Computed values

[DFT (PBEsol)] wurtzite zinc monoxide (P6₃mc, No. 186), Mn replacing Zn, q = +1, 4 unpaired spins (remark: from a small supercell, whose images affect the defect strongly): Mn–O distance to the 2 nearest O neighbors = 1.89 Å, interatomic distance r(Mn–O) to the 3rd closest O atom = 1.89 Å, Mn–O distance (4th nearest O atom) = 1.93 Å